Simulation summary

[DFT (PBEsol)] MgSc6Cu5(010) [Cmmm, #65], 20.8 Å film: work function = 3.51 eV